1. Zr$_2$Br$_7$Cl (P1): DFT (LDA) volume 29.2 Å³/atom
2. rutile VO$_2$ (0 0 1) surface, 7.0 Å slab: WC density of states within about 0.2 eV of the Fermi level 0.440 states/eV per atom, spin polarisation near the Fermi level 91.68 %, largest spin moment on one atom 0.917 μB
3. hexagonal La$_2$O$_2$S, substitutional Cd on the La site, substituted fraction x = 1/12: DFT-PBEsol lattice constant a 3.990 Å, lattice constant c 6.937 Å, change in volume per atom -0.687 %
4. WSeTe (P$\bar{3}$m1), sheet, 1L nanosheet: HSE06@PBE (remark: doubtful) ionization energy 5.40 eV